Calculated properties

quartz (SiO2) (P3221, no. 154), silicon-site palladium (Pd_Si), N↑ − N↓ equivalent to 1 μB at q = +1 and 2 μB at q = 0; DD-r2SCAN (remark: the spin is unsure; a lower state was found); mass-weighted lattice relaxation ΔQ between the +1 and 0 charge states 2.38 amu^½ Å; peak atomic displacement for the +1/0 charge-state pair 0.16 Å
monoclinic HfO2 (P21/c), Mo on Hf's site, net spin 0 μB at charge +2 and 1 μB at charge +1; r2SCAN meta-GGA; mass-weighted lattice relaxation ΔQ between the +2 and +1 charge states 1.64 amu^½ Å; peak atomic displacement for the +2/+1 charge-state pair 0.12 Å
4H-SiC (P63mc), interstitial Au, net spin 1 μB at charge 0 and 0 μB at charge -1, in a metastable form at charge 0; HISS (remark: one charge is never the lowest (negative U)); mass-weighted lattice relaxation ΔQ between the 0 and -1 charge states 1.54 amu^½ Å; peak atomic displacement for the 0/-1 charge-state pair 0.12 Å
Si-I, substitutional palladium dopant (Pd_Si), N↑ − N↓ equivalent to 0 μB at q = 0 and 1 μB at q = -1; r2SCAN meta-GGA (remark: the spin is unsure); mass-weighted lattice relaxation ΔQ between the 0 and -1 charge states 3.49 amu^½ Å; peak atomic displacement for the 0/-1 charge-state pair 0.19 Å
β-Si3N4, silicon-site gold (Au_Si), net magnetization 0 μB (q = -1), 1 μB (q = -2), metastable geometry for q = -1; HISS; mass-weighted lattice relaxation ΔQ between the -1 and -2 charge states 3.02 amu^½ Å; peak atomic displacement for the -1/-2 charge-state pair 0.20 Å
monoclinic ZnGaInO4 (P2/m, no. 10), zinc-site vacancy (V_Zn), no cation disorder, net spin moment 0 μB in charge state 0 and 1 μB in charge state -1, charge state 0 being a metastable configuration; r2SCAN meta-GGA (remark: one charge is never the lowest (negative U); may be a broken-symmetry spin state); mass-weighted lattice relaxation ΔQ between the 0 and -1 charge states 0.89 amu^½ Å; peak atomic displacement for the 0/-1 charge-state pair 0.04 Å
zincblende Si0.5Ge0.5 (F-43m, no. 216), silicon-site nickel (Ni_Si), ordered-alloy cell, N↑ − N↓ equivalent to 2 μB with defect charge 0 and 1 μB with defect charge -1; HSE06 hybrid DFT (remark: the same atoms are lower as another defect; the spin is unsure); mass-weighted lattice relaxation ΔQ between the 0 and -1 charge states 3.10 amu^½ Å; peak atomic displacement for the 0/-1 charge-state pair 0.22 Å